hexagonal EuCl3: calculated and measured properties

Density
- experiment: 4.41 g/cm³ (hexagonal, 298 K, X-ray density)
- experiment: 4.4 g/cm³ (hexagonal)
- calculated, r2SCAN meta-GGA: 4.25 g/cm³
- calculated, DFT (PBEsol): 4.438 g/cm³
- calculated, r²SCAN+rVV10: 4.36 g/cm³